Computed values

[HSE06+D3(BJ)] WMo3SSe7 (Pm, no. 6): calculated E_g (direct) = 1.751 eV
[DFT-HSE06] Pb2TiO4 (I4/mmm, no. 139): calculated E_g (direct) = 2.693 eV
[TM] ReSTe (F-43m, no. 216): calculated E_g (direct) = 0.706 eV
[MN12-SX] C3H6CrN2O6 (P21/m, no. 11), P = 1 GPa: calculated E_g (direct) = 2.890 eV
[RS-DDH] RbPbRhF6 (F-43m, no. 216), lattice fixed to that of RbBaRhF6: calculated E_g (direct) = 5.248 eV
[HSE06+D3(BJ)] C32H34N2O2S2 (P-1, no. 2), P = 4.5 GPa: calculated E_g (direct) = 1.629 eV
[rev-vdW-DF2] TiMo2S8 (P-3m1, no. 164): calculated E_g (direct) = 0.226 eV
[DD-r²SCANH] Sc6AsN5 (P31m, no. 157), ε_biax = +1% in the (0001) plane: calculated E_g (direct) = 2.998 eV
[evGW@r²SCAN] tungsten diselenide (P-6m2, no. 187), P = 2 GPa: calculated E_g (direct) = 2.403 eV; vs observed: WSe2 (2H, P63/mmc) at ambient pressure: smallest direct gap = 1.78 eV (single crystal, 117 K, A exciton series limit, n = 2 to 5, thickness above 200 nm, exciton absorption series)
[DFT-HSE06] MgHg2S3 (Cc, no. 9): calculated E_g (direct) = 1.624 eV, median optical transition energy = 5.950 eV
[DD-RSH-CAM] Y6WO12 (R-3, no. 148), P = 4 GPa: calculated E_g (direct) = 5.534 eV, median optical transition energy = 11.61 eV
[DFT (LDA)] 4H-tin disulfide: calculated E_g (direct) = 1.259 eV; vs observed: SnS2 (CdI2 type, P-3m1): smallest direct gap = 2.88 eV (single crystal, forbidden direct transitions, optical absorption)
[DFT-PBEsol] La3TaSe7 (Cmcm): calculated E_g (direct) = 0.326 eV
[GW (G₀W₀@PBEsol)] Al2GeS (I-42d), at 4 GPa: calculated E_g (direct) = 2.102 eV
[DFT (LDA)] K3AlF6 (Fm-3m): calculated E_g (direct) = 6.066 eV
[HSE06+D3(BJ)] C4H3N3 (Pc), at 6 GPa: calculated E_g (direct) = 5.435 eV